An In atom (bonded to 6 O; 3.31 Å from the defect) at an O vacancy holding one H (charge -1; as H on metal; the missing O was bonded to 4 In; nearest metals In at 1.7 Å, In at 1.9 Å, In at 2.2 Å, In at 3.1 Å and In at 3.7 Å) in amorphous In-Ga-Zn oxide (In:Ga:Zn = 10:1:1) was studied in r2SCAN meta-GGA (remark: not checked against measurements; a learned potential made the glass; it may ionize in a larger cell; metals trap two of the electrons, and in HSE06 such forms are almost never as stable as charge +1; without the cell's charged background, about 0.2 eV higher per unit of positive charge; with the core hole its sign may differ), where its ΔE_B(In 1s, initial state) with respect to the pristine-film In average equals -0.26 eV and its defect-induced initial-state shift in the In 1s binding energy of the same atom equals -0.16 eV.